Computed values

compound & space group & system & functional & volume per atom [Å³ per atom] \\
\hline
Hf2V3Rh & R-3m, #166 & +0.5% biaxial strain in the (0001) plane & PET-OMAD-S (machine-learned potential) & 15.8 \\